Simulation summary

Calculations on the gas-phase reaction CoF2 + H2 → CoHF + HF with transition-state theory on CCSD(T)//PBE0-D3(BJ) (remark: not checked against measurements; the saddle lies below the separated products; the program warned about an electronic state; oxidative addition wasn't searched) yield a log10 of the pseudo-first-order rate constant in s⁻¹ at 100 Pa of co-reactant and 200 °C of -5.2, a log10 of the pseudo-first-order rate constant in s⁻¹ at 100 Pa of co-reactant and 300 °C of -3.4 and a log10 of the pseudo-first-order rate constant in s⁻¹ at 100 Pa of co-reactant and 400 °C of -2.2.